formula	system	method	remark	result
amorphous Al2O3 surface bearing 7.2 OH groups per nm²	reaction MoOF4 → MoOF3* + F* at a full inhibitor layer of acetylacetone (enol) (bound by Hacac + OH* → C5H7O2* + H2O; 3.6 per nm²), less one molecule per cell,, 1.11 nm² cell, gas at 10 Pa	transition-state theory on r²SCAN+rVV10	not checked against measurements; from a constrained structure, not a true saddle; in the adsorbed product the ligand only bridges to the surface; one patch of a glass that a learned potential made; the product can fall back, so it assumes a further step that takes 1 s; the slab has a lower form; the true top may be higher; with estimated vibrations	log10 of the site-normalized net reaction rate in s⁻¹ at 250 °C, with competing channels neglected 1.5; log10 of the site-normalized net reaction rate in s⁻¹ at 400 °C, with competing channels neglected -1.9; log10 of the site-normalized net reaction rate in s⁻¹ at 550 °C, with competing channels neglected -4.2
bare Ru(0001) slab	reaction [C4H9S]* + Ru(EtCp)(dmpd) → dmpd* + [C4H9S]Ru(EtCp) (Ru(EtCp)(dmpd) = (2,4-dimethylpentadienyl)(ethylcyclopentadienyl)ruthenium) at a full inhibitor layer of butanethiol (bound by BuSH → C4H9S* + ½ H2; 5.7 per nm²), less one molecule per cell,, 1.57 nm² cell, gas at 10 Pa	transition-state theory on optB88-vdW//r²SCAN+rVV10	not checked against measurements; a higher saddle may lie on the way; from a constrained structure, not a true saddle; the separated products may be too high; with estimated vibrations	log10 of the site-normalized net reaction rate in s⁻¹ at 150 °C, with competing channels neglected -34.2; log10 of the site-normalized net reaction rate in s⁻¹ at 250 °C, with competing channels neglected -27.2; log10 of the site-normalized net reaction rate in s⁻¹ at 350 °C, with competing channels neglected -22.6